formula	case	theory	remark	solute binding energy relative to a substitutional site in bulk W, negative if bound [eV]
Ag at the Σ3 (111)[1-10] symmetric tilt grain boundary in bcc W	substituting on the most open W site, one solute atom per 0.70 nm²	r²SCAN	this method missed its lab check	-1.44